{"compound": "NbZrN₂", "space_group": "P4/mmm, #123", "method": "PBEsol", "lowest optical phonon at the zone centre (negative if imaginary) [cm⁻¹]": 159.3}
{"compound": "zinc-blende InP", "space_group": "F-43m", "system": "-1% biaxial strain in the (001) plane", "method": "PET-OMat-S+D3(BJ) (machine-learned potential)", "energy relative to the unstrained cell [meV/atom]": 1.374, "mean in-plane stress, positive in tension [GPa]": -0.856}
{"compound": "Ge₂SbScTe₅", "space_group": "P3m1, #156", "method": "rVV10", "volume [Å³/atom]": 30.1}
{"compound": "InAlO₃", "space_group": "R3, #146", "system": "+2.25% biaxial strain in the (0001) plane", "method": "GLLB-SC", "electron effective mass [m_e]": 0.34}
{"compound": "HfSe2", "system": "sheet", "method": "WC", "ionization potential [eV]": 5.59}
{"compound": "Zn₂SSe", "space_group": "P3m1, #156", "method": "PBEsol", "volume [Å³/atom]": 20.8}
{"compound": "nickel(IV) oxide", "system": "2D sheet, +1.5% biaxial strain in its plane", "method": "PET-MAD-S 1.6 (machine-learned potential)", "lowest optical phonon at the zone centre (negative if imaginary) [cm⁻¹]": 515.0}
{"compound": "Mg3CrAu10Hg2", "space_group": "Pmm2", "method": "PBE", "largest spin moment on one atom [μB]": 3.560}